DFT results

Task: estimate the hybrid DFT (HSE06) result for a random alloy of SrMg2SbAs in No. 164.
Answer: computed band gap 1.67 eV

Task: estimate the r²SCAN+rVV10 result for the (100) surface of SrBi3 in Pm-3m (ending in SrBi over 2 Bi).
Answer: work function 3.32 eV

Task: estimate the r²SCAN with HSE06 band edges result for Li on Cd's site in CdZnS2 in Pmc21 (in the growth that favours it most).
Answer: formation energy with Fermi level in mid gap 0.09 eV

Task: estimate the r²SCAN with HSE06 band edges result for O_As in ordered GaAs0.75P0.25 in No. 215.
Answer: zero phonon line (electron capture at charge 0) 0.92 eV, relaxation energy (electron capture at charge 0) 0.72 eV, mean phonon energy (electron capture at charge 0) 8 meV, lower bound on the Huang Rhys factor (electron capture at charge 0) 94.5 and classical barrier to nonradiative capture (electron capture at charge 0) 0.01 eV

Q: What does DFT (r2SCAN) give for a dilute Ga solute in ordered TiGe0.25Si1.75 in No. 2 (remark: it replaces Ge; with a chemical potential of 0.0 eV for the replaced atom)?
A: The heat of solution from its element is -0.33 eV.

Q: What does DFT (r2SCAN) give for BeSe(110) surface in No. 136 (terminated by half a layer of Be2Se2, with Be beneath)?
A: The outer atoms move out from slab middle (Be) is -0.61 Å and the outer atoms move out from slab middle (Se) is -0.01 Å.

Task: estimate the r²SCAN+rVV10 result for a random alloy of PbxIn1−xTe (x = 0.5) in No. 225.
Answer: volume 31.9 Å³/atom

Task: estimate the DFT (r2SCAN) result for the (101) surface of V6Ga2C in I4/mmm (ending in V over V2Ga).
Answer: moment within spheres of topmost atoms (V) 0.00 μB

Task: estimate the DFT (r2SCAN) result for orthorhombic perovskite ScYO3(100) surface (terminated by 2 O, with YO beneath).
Answer: surface energy 1.43 J/m2

Q: What does r²SCAN+rVV10 with HSE06 band edges give for V_Se in CdAg2GeTeSe3 in No. 8 (Wyckoff site 4b, x = 0.36, y = 0.27, z = 0.25, growth conditions minimizing the defect formation energy) (remark: further charges may be stable)?
A: The formation energy with Fermi level in mid gap is 1.55 eV.

Task: estimate the DFT (r2SCAN) result for neutral V_Ni in NiSi2 in No. 225 (Ni-rich limit).
Answer: unrelaxed formation energy 2.98 eV and change of net moment 0.0 μB

Task: estimate the DFT (r2SCAN) result for the (10-10) surface of La5Ru19P12 in P-62m (ending in LaRu3P2 over Ru and, on the other side, ending in Ru over P).
Answer: mean surface energy 1.79 J/m² and mean tensile surface stress averaged over directions 1.7 N/m

Q: What does r²SCAN with HSE06 band edges give for Sb on Sn's site in MgBeSn2P4 in I-4 (site 2b at 0 0 0.5, in the growth that favours it most)?
A: The formation energy with Fermi level in mid gap is 1.05 eV.

Task: estimate the DFT (r2SCAN) result for Rh6Mg5Y(100) surface in No. 65 (Rh6Mg5Y-terminated, with Rh6Mg5Y beneath).
Answer: outer atoms move out from slab middle (Y) 0.24 Å and outer atoms move out from slab middle (Mg) 0.02 Å

Task: estimate the r²SCAN with HSE06 band edges result for H_i in SnMgAg2S4 in No. 82 (Δμ at the growth limit of lowest defect ΔHf) (remark: further charges may be stable).
Answer: formation energy with Fermi level in mid gap 1.16 eV

Task: estimate the r²SCAN on a learned potential's paths result for F_i migration in cubic perovskite HgRbF3 (ion charge: -1, path: the easiest that leads in all three directions).
Answer: migration barrier in all three directions 0.25 eV